DFT results

elemental silicon-I, N in an interstitial position next to substitutional N, charge 0, C2 symmetry, local vibrational mode: the 2nd highest of 4, shared by the defect's N and N by r²SCAN => ¹⁴N → ¹⁵N isotope shift of the harmonic frequency with both defect N atoms substituted -20.1 cm-1, harmonic frequency shift on substituting ³⁰Si for ²⁸Si at a neighboring site 1.77 Å from the defect N atom -3.6 cm-1
4H-carborundum, C self-interstitial next to a B-for-Si substitution, 4H polytype, charge -1, Cs symmetry, local vibrational mode: the 2nd highest of 3 by r²SCAN => isotopic shift Δν in the harmonic approximation (¹⁰B relative to ¹¹B at the B atom of the defect) 25.2 cm-1, ¹²C→¹³C isotope shift of the harmonic frequency for one C atom 1.57 Å from the defect's B -12.8 cm-1
monoclinic hafnium dioxide, C in an interstitial position, charge +2, C1 symmetry, local vibrational mode: the 3rd highest of 3, mostly of atoms other than the defect's C by r²SCAN (remark: its lab check passed, but had no case like this; may lie within the host's longitudinal optical band) => harmonic isotope shift ν(¹³C) − ν(¹²C) for substitution of the defect C atom -3.4 cm-1